First-principles data

We ran r2SCAN on r2SCAN+rVV10 geometries on a (0001) slab in vacuum with 7 cation layers cleaved from bulk wurtzite AlN (space group P6_3mc) (adsorption of OH⁻ at the positive polar face and H⁺ at the opposite face, each at an areal density of 3 per 33 Å², 2×2 cell) (remark: not checked against measurements; sensitive to the arrangement of H) and found that its vacuum level difference between the polar faces (positive minus negative) is 1.88 eV.
When gaseous Ga(NEt2)3⁺ (doublet, cation of: tris(diethylamido)gallium) is calculated with ωB97X-D3(BJ), the Ga partial atomic charge (Hirshfeld) is 0.56 e, the least positive Hirshfeld charge on one diethylamido ligand is -0.03 e, the most positive Hirshfeld charge on one diethylamido ligand is 0.49 e, the Hirshfeld spin density on Ga is 0.02, the lowest Hirshfeld spin population on one diethylamido ligand is 0.01 and the highest Hirshfeld spin population on one diethylamido ligand is 0.95.
We ran r2SCAN+rVV10 on a C atom (in C16H41N4Nb; bonded to N and 3 C) of reacted Nb(NtBu)(NEt2)3 (turned into C16H41N4Nb (with H2 from the slab, on O)) on α-cristobalite SiO2(101) with 4.9 single silanols per nm² (coverage 0.61 per nm²) (remark: other products may be lower) and found that its r(C-N) is 1.45 Å, its length of the C–C bond is 1.53 Å and its Δz above the uppermost heavy atom of the adsorbate-free surface is 2.6 Å.
When Pd on Si's site in beta-Si3N4 (space group P63/m) (net spin 1 μB at charge -3 and 0 μB at charge -4) is calculated with DD-r2SCAN (remark: an unsure charge correction; such values missed their lab check), the emission FWHM at 0 K for hole capture in charge state -4 is 0.48 eV.
We ran HSE on Tc replacing Ga in Ga1 In1 O4 Zn1 (space group P2/m) (Ga and Zn ordered in rows, charge +2, spin 1, about Cs symmetry, nucleus: O with 1 Tc at 1.83 Å, 1 Ga at 2.01 Å and 1 Zn at 2.11 Å, 1.83 Å from the atom with the most spin, mean of 2 alike) and found that its isotropic ¹⁷O HFCC is -4.15 MHz, its anisotropic part b of the ¹⁷O hyperfine interaction (A∥ = a_iso + 2b) is -10.0 MHz, its ¹⁷O quadrupole coupling constant is 6.12 MHz, its asymmetry parameter η is 0.46, its N↑ − N↓ in the atom's Voronoi cell is 0.099 electrons and its net s-electron spin within the atom's projector augmented-wave sphere is 0.001 electrons.
When an isolated neutral Se–Ir atom pair (lowest state found, referenced to the free atoms) is calculated with scalar-relativistic PBE0 (remark: not checked against measurements; lacks spin-orbit coupling, which matters here), the E_int at R = 1.8 Å is -0.629 eV and the E_int at R = 2 Å is -3.403 eV.
We ran r2SCAN+rVV10 on the reaction Mo(MeCp)(CO)2(NO) → O* + C8H7MoNO2* (Mo(MeCp)(CO)2(NO) = dicarbonyl(methylcyclopentadienyl)(nitrosyl)molybdenum) at a full inhibitor layer of acetic acid (bound by AcOH → C2H3O* + O* + ½ H2; 3.9 per nm²), less one molecule per cell, on clean (110) facet of Mo (lateral cell area: 1.54 nm²) (remark: an unconfirmed saddle) and found that its net Bader charge of the reacting N atom at the TS is -0.93 e and its net Bader charge of the reacting O atom at the TS is -0.71 e.
We ran r2SCAN+rVV10 with HSE06 band edges on Cr replacing Cd in wurtzite CdS (space group P63mc) (remark: this method missed its lab check on levels) and found that its no-phonon line energy for hole trapping by the defect in charge state 0 is 1.16 eV, its structural relaxation energy after a defect of charge 0 captures a hole is 0.32 eV, its avg. phonon energy (h⁺ capture at q = 0) is 29 meV, its lower-bound Huang-Rhys factor for capture of a hole by the defect with charge 0 is 11.0, its classical barrier ΔEb for non-radiative hole capture in the 0 charge state is 0.54 eV and its emission FWHM at 300 K for hole capture in charge state 0 is 0.32 eV.
When the reaction [C4H12NSi]* + Mo(C6H6)2 → [C4H12NSi]Mo(C6H6)* + C6H6 at a full inhibitor layer of bis(dimethylamino)dimethylsilane (bound by SiMe2(NMe2)2 + H* → SiC4H12N* + C2H7N; 1.8 per nm²) on amorphous Al2O3 film surface with an areal OH density of 7.2/nm² (at a gas pressure of 10 Pa, in a 1.11 nm² simulation cell) is calculated with transition-state theory on r2SCAN+rVV10 (remark: not checked against measurements; from a constrained structure, not a true saddle; one patch of a glass that a learned potential made; the slab has a lower form; the true top may be higher; with estimated vibrations), the activation energy for reaction out of the adsorbed state from the Arrhenius equation at 250 °C is 2.36 eV, the log10 of the prefactor of the reaction from the adsorbed state in s⁻¹ at 250 °C is 13.5 and the decadic logarithm of the rate coefficient in s⁻¹ for reaction out of the adsorbed state at 250 °C is -9.2.
When a Cl atom (in Cl3Hf; bonded to Hf) of the adsorbed product of the step HfCl4 → HfCl3* + Cl* on clean monoclinic HfO2(-111) surface (adsorbed at an areal density of 0.76/nm²) is calculated with r2SCAN+rVV10 (remark: the product may have lower forms), the r(Cl-Hf) is 2.31 Å and the Δz above the uppermost heavy atom of the adsorbate-free surface is 3.0 Å.
When acetone adsorbed on bare anatase TiO2(101) (0.86 intact molecules per nm²) is calculated with rev-vdW-DF2//r2SCAN+rVV10, the adsorption energy (negative if bound) is -1.00 eV.
When cleavage of the Ru(O)H2–O bond in gas-phase RuO2H2 is calculated with ωB97M-V//ωB97X-D3(BJ) (remark: not checked against measurements; unsure, as CCSD(T) disagrees), the bond dissociation energy D_0 is 5.08 eV.